DFT results

When PbGeO2 (P4/nmm) is calculated with r2SCAN+rVV10, the calculated band gap is 1.43 eV.
We ran PBEsol on CuCdO$_{2}$ (P$\bar{4}$m2) and found that its bulk modulus is 131 GPa.